| Formula | Space group | Method | Mean density of states in a window of roughly ±0.2 eV centred on EF [states/eV per atom] |
|---|---|---|---|
| BaPtZn3 | I4mm | r²SCAN-L | 0.489 |